Within PET-OMAD-S (machine-learned potential), Ag12BiIn3 (Im-3m) is found to have a cell volume per atom of 18.2 A^3/atom. Within rSCAN, MoFeIr2 (Pmmm) (on the lattice of CrFeIr2) is found to have a N(E) within ~0.2 eV of EF of 0.618 states/eV per atom, a Fermi velocity averaged over the Fermi surface of 4.797 10⁵ m/s, a spin polarisation in the vicinity of the Fermi level of -31.64 % and a largest on-site spin moment of 2.919 Bohr magnetons. Within PET-OMAD-S (machine-learned potential), Cd3Hg4Se2Te5 (R3m) (remark: without LO-TO splitting) is found to have a highest-frequency Γ mode without LO–TO splitting of 179 cm-1. Within HSE06, O4PtSn (I4_1md) is found to have a cell length a of 6.555 Å, a lattice parameter c of 6.366 Å, a ρ_calc of 9.172 g/cc and an avg. NN distance rNN of 2.001 Å. MnCo2Ge (Fm-3m) (+1.6% biaxial strain in the (001) plane, other dimensions held) was studied in TASK (remark: doubtful: the run may have ended in a false, metastable or unconverged electronic or spin state), where its N(E) within ~0.2 eV of EF equals 0.532 states/eV per atom, its Fermi velocity averaged over the Fermi surface equals 4.141 10⁵ m/s, its spin polarisation in the vicinity of the Fermi level equals -12.92 % and its largest on-site spin moment equals 3.564 Bohr magnetons. When unstrained MnCo2Ge (L21, Fm-3m) is measured, the ordered moment is 3.6 μB (for Mn). B2 AlPd (Pm-3m) ((001) plane strained biaxially by +1.6%, remaining dimensions unchanged) was studied in PET-OMAD-S (machine-learned potential), where its E_strained − E_unstrained equals 7.051 meV/atom and its average in-plane stress (tensile positive) equals 4.817 GPa. stannite Cu2CdSnS4 (I-42m) was studied in PBEsol, where its cell volume per atom equals 20.8 A^3/atom. Within PBEsol+SOC, CaMnP2W (I-4m2) is found to have a N(E) within ~0.2 eV of EF of 0.641 states/eV per atom, a largest on-site spin moment of 2.296 Bohr magnetons and a largest single-atom μ_orb (magnitude) of 0.089 Bohr magnetons.